Simulation summary

Formula  Symmetry  Case  Method  Result
monoclinic ThAg2Cs2S4  C2/m, no. 12  -  r2SCAN+rVV10 shifted to the HSE06 gap  theoretical excess of the optical onset over the energy gap 0.53 eV; lowest photon energy with direct absorption coefficient α_dir ≥ 10 μm⁻¹ 3.78 eV; 589 nm absorption coefficient due to k-conserving transitions 0.00 per μm; ideal solar cell efficiency for a 0.5 μm thick absorber with direct absorption only 4.8 %
tetragonal ZrCoSbO6  P4_2nm, no. 102  -  HSE  theoretical minimum direct band gap 2.82 eV; theoretical band gap in the presence of spin-orbit coupling 2.69 eV
monoclinic CrIn2NaCl6  P2_1/c, no. 14  -  r2SCAN+U+rVV10  me* 2.80 m_0
hexagonal AlNi2La  P6_3/mmc, no. 194  -  r²SCAN  ε2 at 3 eV excluding the intraband (Drude) term 11; ε2 at 5 eV excluding the intraband (Drude) term 6.4
C10H11N3O  Cc  -  r2SCAN+rVV10 shifted to the HSE06 gap  theoretical excess of the optical onset over the energy gap 0.00 eV; lowest photon energy with direct absorption coefficient α_dir ≥ 10 μm⁻¹ 3.41 eV; 589 nm absorption coefficient due to k-conserving transitions 0.00 per μm; ideal solar cell efficiency for a 0.5 μm thick absorber with direct absorption only 1.8 %
tetragonal Cu8Ni4Sc  I4/mmm, no. 139  -  r²SCAN  abs. cross section per particle volume (small sphere in water, 400–700 nm) 16 μm²/μm³; abs. cross section per particle volume (small sphere in water, 700–1350 nm) 4.9 μm²/μm³
rhombohedral AlAu4Cu2Sb  R-3m, no. 166  121Sb Mössbauer parameters  r²SCAN  isomeric shift of Sb referred to InSb -3.40 mm/s; Sb quadrupole coupling constant -7.50 mm/s; zz component of the Sb electric-field-gradient tensor in its principal axis system 17.1 ×10²¹ V/m²; ηQ(Sb) 0.00
monoclinic NiS2O8  C2/m, no. 12  -  r2SCAN+U+rVV10  bulk modulus B 18 GPa
monoclinic Pt2GeSi  P2_1/m, no. 11  -  r²SCAN  density of states at the Fermi level with spin-orbit coupling 0.24 per eV per atom
monoclinic cesium carbonate  P2_1/c, no. 14  -  r²SCAN  Cs 5p orbital occupancy per atom 5.9; centroid of the occupied Cs 5p PDOS (E_VBM = 0) -7.42 eV; C 2p orbital occupancy per atom 1.4; centroid of the occupied C 2p PDOS (E_VBM = 0) -5.49 eV; O 2p orbital occupancy per atom 4.9; centroid of the occupied O 2p PDOS (E_VBM = 0) -2.73 eV
tetragonal PdTiHf2N  P4/mmm, no. 123  -  r²SCAN  net magnetic moment μ 0.00 Bohr magnetons per atom
HfFeIrSn  F-43m  -  r²SCAN  ε2 at 0.5 eV excluding the intraband (Drude) term 48; ε2 at 0.75 eV excluding the intraband (Drude) term 26; ε2 at 1 eV excluding the intraband (Drude) term 19; ε2 at 1.25 eV excluding the intraband (Drude) term 17; ε2 at 1.5 eV excluding the intraband (Drude) term 18; ε2 at 2 eV excluding the intraband (Drude) term 13
tetragonal Al5CuHf  P4/mmm, no. 123  -  r²SCAN  reflectance at 450 nm 54 %; reflectance at 550 nm 54 %; reflectance at 633 nm 58 %; reflectance at 650 nm 59 %
HfZr3BN3  Pm-3m  -  r²SCAN  N 2p orbital occupancy per atom 4.1; centroid of the occupied N 2p PDOS (EF = 0) -5.01 eV
Rb2NpSbTe4  P2/m  -  r2SCAN+rVV10  effective electron mass in the b direction 0.15 m_0; me* at 7° from a 0.35 m_0; electron effective mass along a direction 7° from the reciprocal axis c* 0.64 m_0
cubic ZnCoSc2  Fm-3m, no. 225  -  r²SCAN  λ_dip (reflectance) 740 nm; reflectance at the dip minimum 37 %